First-principles data

Crystal	System	Method	TS bond length of the new Ge-Si bond [Å]	Si–Si separation in the transition state (bond formed in the reaction) [Å]	TS bond length of the scissile Ge-Si bond [Å]	Lower bound on the imaginary barrier frequency ω‡ [cm⁻¹]
otherwise passivated Si(001)-(2×1):Cl surface	reaction GeH3SiH3(g) → GeH3* + SiH3* (dissociative adsorption) at the two atoms of one dimer (bare Si and bare Si), periodic cell with a 2.36 nm² cross section	r2SCAN+rVV10	2.63	2.97	2.58	317